Computed values

Crystal; Space group; System; Functional; Result
pyrite-type CdSe2; -; (210) surface plane; r2SCAN; surface formation energy 0.35 J/m^2
Cu3TaTe4; P-43m; temperature: 600, bands: hse06, carriers: electrons, doping: 19; AMSET without the carriers' screening of phonons (r2SCAN's bands fitted to HSE06's, with spin-orbit coupling); "fraction of electron scattering due to polar phonons in the pure crystal at 600 K 75 %; intrinsic electron–polar-phonon scattering rate at 600 K 24.8 per ps; S (AMSET, ne = 10¹⁹ cm⁻³, T = 600 K) -517 uV/K"